Calculated properties

Crystal  System  Theory  Remark  Bond length Zn-C [Å]  Shortest bond length Zn-O (to the surface) [Å]  Longest bond length Zn-O (to the surface) [Å]  Height above the adsorbate-free surface's top heavy atom [Å]
hydroxylated hexagonal La2O3(0001) with a surface OH concentration of 10.0 × 10¹⁴ cm⁻²  Zn atom (in C2H5Zn; bonded to C, and to 3 O of the surface) of the adsorbed product of the step O-H* + ZnEt2 → O-ZnEt* + C2H6, adsorbed at a surface density of 0.83 × 10¹⁴ per cm²  r2SCAN+rVV10  one of several forms of this termination; the surface is metastable, as it has a lower form; the product may have lower forms  1.97  1.99  2.10  1.1
hydroxylated wurtzite ZnO(0001), with 5.6 bridging OH per nm²  Zn atom (in CH3Zn; bonded to C, and to 2 O of the surface) of the adsorbed product of the step O-H* + ZnMe2 → O-ZnMe* + CH4, coverage 0.92 per nm²  r2SCAN+rVV10  the slab has an unscreened polarization field; the product may have lower forms  1.94  1.85  2.04  1.5